First-principles data

Task: estimate the GGA-PBEsol result for H at an interstitial site in molybdenite (molybdenum disulfide) (space group No. 194) (2H polytype, at the measured lattice, charge -1, Cs symmetry, local vibrational mode: the highest of 3, mainly a stretch of S-H) (remark: rough, as the stretch pulls hard on its neighbours).
Answer: harmonic frequency ω 1468 cm-1

Task: estimate the r2SCAN-D4//ωB97X-D3(BJ) result for the reactant complex of the gas-phase protolysis AlF3 + CH3CH(CH3)OH → Al(CH3CH(CH3)O)F2 + HF (singlet) (remark: not checked against measurements).
Answer: relative enthalpy at 298 K (vs. separated reactants) -156.7 kJ/mol

Task: estimate the r2SCAN-D4//ωB97X-D3(BJ) result for the gas-phase dissociative electron attachment e⁻ + EtCHO → CH3CH2CO + H⁻ (parent molecule: propanal) (remark: not checked against measurements).
Answer: thermochemical reaction threshold ΔE(0 K) 2.94 eV

Task: estimate the r2SCAN ΔSCF on r2SCAN+rVV10 geometries result for a C atom (bonded to 3 H and C; one of 2 alike) of intact adsorbed ZnEt2 on Mo(110), with half a layer of O in threefold hollows (2×1) (coverage 0.89 per nm²) (remark: not checked against measurements; at best metastable, as a reacted form is lower).
Answer: ΔBE (C 1s, adsorbate-free surface WF added) vs. C bonded to 3 H and C in DEZn gas -1.44 eV, initial-state part of the C 1s shift (relative to C bonded to 3 H and C in gaseous ZnEt2, after adding the adsorbate-free surface's work function) 0.74 eV and final-state (screening) part of the C 1s shift (relative to C bonded to 3 H and C in gaseous ZnEt2, after adding the adsorbate-free surface's work function) -2.18 eV

Q: What does scalar-relativistic Hartree-Fock give for a single gas-phase pair of neutral Li and Ir atoms (classical trajectories on the repulsive branch of the lowest potential curve found, at the stated c.m. energy) (remark: not checked against measurements)?
A: The σ_MT(E = 100 eV) is 2.09 Å², the σ_MT(E = 300 eV) is 1.15 Å², the σ_MT(E = 1000 eV) is 0.528 Å² and the σ_MT(E = 3000 eV) is 0.224 Å².

Task: estimate the PBE0-D3(BJ)//ωB97X-D3(BJ) result for the reaction Zr(SH)₃(g) + e⁻ → Zr(SH)₂(g) + SH⁻(g) (remark: not checked against measurements; a ground state's spin is unsure).
Answer: thermochemical reaction threshold ΔE(0 K) 1.75 eV

Q: What does HSE06 (partly with r2SCAN force constants) + T-matrix and Boltzmann transport give for Cu at the In position in bixbyite indium oxide (1×10²⁰ uncharged defects per cm³ on S₆ indium positions, spin state with 2S = 2) (remark: the same calculation in r2SCAN missed its lab check; leaves out scattering by the defect's spin or reorientation)?
A: The average inverse relaxation time for phonon-defect scattering at 0.5 THz (mass term only) is 0.0029 ns⁻¹, the average inverse relaxation time for phonon-defect scattering at 1 THz (mass term only) is 0.045 ns⁻¹, the average inverse relaxation time for phonon-defect scattering at 1.5 THz (mass term only) is 0.23 ns⁻¹, the average inverse relaxation time for phonon-defect scattering at 2 THz (mass term only) is 0.77 ns⁻¹, the average inverse relaxation time for phonon-defect scattering at 3 THz (mass term only) is 8.1 ns⁻¹ and the average inverse relaxation time for phonon-defect scattering at 4 THz (mass term only) is 20 ns⁻¹.

Task: estimate the r²SCAN result for F interstitial in amorphous In-Ga-Zn-O (In:Ga:Zn = 1:3:6) (site of a twofold-coordinated fluoride anion at charge -1, F–In distances of 2.13 and 2.21 Å, Fermi energy at the conduction band edge, with respect to ½F₂) (remark: a learned potential made the glass; not checked against measurements; one site in one model).
Answer: defect formation energy, q = -1 -4.24 eV

Q: What does ωB97M-V/C-PCM//B3LYP-D4 give for Ge-Si bond oxidation in an aqueous medium with H₂O₂ as the oxidizing agent (SiGe represented by a GeH(GeH₃)(SiH₃)-SiH₃ cluster) (microsolvated by 3 additional waters, etchant at 1 mol L⁻¹, alternative to the lowest-energy path found, oxidation in a single step) (remark: this method missed its lab check; ωB97M-V's barriers for Ge and SiGe are far above those from measured etch rates)?
A: The activation free energy at 25 °C (largest rise from the reactants or any earlier minimum) is 143.9 kJ/mol.

Q: What does ωB97M-V//ωB97X-D3(BJ) give for WF(NH₂) → W(NH₂) + F (gas phase) (remark: not checked against measurements; a ground state's spin is unsure)?
A: The dissociation energy at 0 K is 6.13 eV.

Q: What does r2SCAN molecular dynamics give for a recoiling Si atom in Si (space group Fd-3m) (bonded to 4 Si, 144-atom cell at 0 K, kicked along [-1 0.03 0.54], 40° from pointing at a bonded neighbour, on a line that passes 1.1 Å from the Si atom 3.7 Å ahead, one trajectory after a recoil of 35.7 eV) (remark: from the last frame, without relaxing)?
A: The number of surviving Si vacancies is 1, the final count of defect atoms (interstitials + shifted atoms + antisites) is 1, the number of atoms that replaced another atom of the same element is 2 and the final distance of the primary recoil atom from its original lattice site is 4.3 angstrom.

Q: What does ωB97X-D3(BJ) give for the transition state of the gas-phase reaction MoOCl4 + SiH(OSiH3)3 → MoH(O)Cl3 + SiCl(OSiH3)3 (singlet path; second reactant: a molecular model of a hydride; surface modeled: silica)?
A: The abs(ν_imag) is 116 cm-1, the additional inter-reactant Mo–Si bond distance is 3.13 angstrom, the MBO(Mo–Si) for the additional bond between reactants 1 and 2 is 0.23 and the Hirshfeld fragment charge (first reactant) is 0.09 e.